First-principles data

r2SCAN's bands fitted to HSE06's (without spin-orbit coupling) predicts that Ba₂InO₃I (#129) (temperature: 600, bands: hse06, carriers: holes, doping: 19) has a band gap of the bands used, in HSE06 of 2.92 eV.